{"compound": "Pd6Sn2Si", "system": "(10-10) film, about 12 Å thick (on the ordered crystal's own axes), with Ag for the outermost Pd", "method": "GGA-PBEsol", "density of states within about 0.2 eV of the Fermi level [states/eV per atom]": 0.328}
{"compound": "Sn2GeSi5", "space_group": "P3m1", "method": "DFT-LDA", "calculated gap between filled and empty levels [eV]": 0.000}
{"compound": "(010)-oriented ZnSr2NAs surface", "space_group": "P2_1/m", "system": "6.0 Å thin film", "method": "N12-SX", "calculated band gap [eV]": 1.37}
{"compound": "Zn3Hg2Se3Te2", "space_group": "Cm", "method": "r²SCAN", "volume [Å³ per atom]": 27.5}
{"compound": "(11-20)-oriented BiYLaTe surface", "space_group": "R3m", "system": "6.7 Å thin film", "method": "GGA-PBEsol", "work function [eV]": 3.35}
{"compound": "AlAg5", "space_group": "Pmmn", "method": "r²SCAN", "lattice constant a [Å]": 4.129, "lattice constant b [Å]": 8.619, "lattice constant c [Å]": 5.693}
{"compound": "RhCu5Al6", "space_group": "Cmmm", "system": "(010) surface, 6.3 Å film", "method": "r²SCAN", "remark": "doubtful", "density of states within about 0.2 eV of the Fermi level [states/eV per atom]": 0.271}
{"compound": "AuYSi", "space_group": "P6_3mc", "method": "PET-OMAD-S (machine-learned potential)", "formation energy [eV per atom]": -0.90}
{"compound": "Mo5W7", "space_group": "C2/m", "method": "GGA-PBEsol", "remark": "without LO-TO splitting", "highest zone-center phonon frequency [cm⁻¹]": 268}
{"compound": "Pd4Ag5", "space_group": "I4/mmm", "method": "r²SCAN", "remark": "doubtful: the average over energy may be far from the value at the Fermi level itself, and can even change the other way", "density of states within about 0.4 eV of the Fermi level [states/eV per atom]": 0.487}
{"compound": "ScZrRh2", "space_group": "Fm-3m", "system": "(110) surface, 9.1 Å film", "method": "GGA-PBEsol", "work function [eV]": 4.09}
{"compound": "Zr3Zn3N", "space_group": "Fd-3m", "system": "Ga substituting for Zn (12-fold site), 1 in 12", "method": "GGA-PBEsol", "density of states within about 0.4 eV of the Fermi level [states/eV per atom]": 0.639}